First-principles data

crystal	space group	system	theory	d$_{min}$(Ca–Ga), q = 0 [angstrom]	distance of the Ca atom from the lattice site, charge 0 [angstrom]	d$_{min}$(Ca–Sb), q = -1 [angstrom]	distance of the Ca atom from the lattice site, charge -1 [angstrom]
AlGaSb$_2$	P-4m2	Ca replacing Al, alloy with an ordered atomic arrangement	r²SCAN+rVV10	2.95	2.28	2.96	2.30